Computed values

We ran r²SCAN-L on orthorhombic Ba2Cu3O5 (Cmmm) and found that its DOS within ~0.4 eV of EF is 0.280 states/eV per atom. When the Ga_Ti defect (site 1 of 3) in monoclinic Li4O12Ti5 (C2/c) (1/10 substitution) is calculated with GGA-PBEsol, the cell spin magnetic moment is 1 μ_B and the maximum spin magnetic moment on a single atom is 0.520 μ_B. We ran LDA on Ca2NH (R-3m) and found that its calculated E_gap is 1.99 eV. When a neutral Cr interstitial in CrPd5P (P4/mmm) (28-atom cell) is calculated with BLYP, the DOS within ~0.4 eV of EF is 0.660 states/eV per atom, the electron spin polarization in an energy window around EF is 65.39 %, the cell spin magnetic moment is 18.05 μ_B and the maximum spin magnetic moment on a single atom is 3.257 μ_B. When V3Mn2Fe (P4/mmm) is calculated with r²SCAN (remark: doubtful), the DOS within ~0.2 eV of EF is 0.506 states/eV per atom, the electron spin polarization in an energy window around EF is 20.27 % and the maximum spin magnetic moment on a single atom is 2.868 μ_B. We ran PET-OMat-S (machine-learned potential) on tetragonal Co2PdTi2 (P4/mbm) (remark: without LO-TO splitting) and found that its highest Γ-point phonon frequency is 276 cm⁻¹. When Ti2Ag (I4/mmm) is calculated with LDA, the DOS within ~0.4 eV of EF is 0.831 states/eV per atom. When cubic ordered HfSi0.25Ge0.75 (Pm-3m) is calculated with r²SCAN, the bulk modulus B0 is 124 GPa. We ran GGA-PBEsol on tetragonal Cr3V5 (P4/mmm) and found that its formation energy is -0.07 eV/atom. When the (11-20) facet of rhombohedral Br6Hg2NaRb (R-3) (d_slab = 7.1 Å) is calculated with HSE06 (remark: doubtful: the cells may differ in a second way, such as a distortion that only some of them made, so their differences needn't come from the stated change), the calculated minimum direct energy gap is 3.745 eV. We ran GGA-PBEsol on trigonal PtSc6Te2 (P31m) and found that its DOS within ~0.4 eV of EF is 1.080 states/eV per atom. We ran r²SCAN on cubic PtZn3 (Pm-3m) and found that its a is 3.821 angstrom.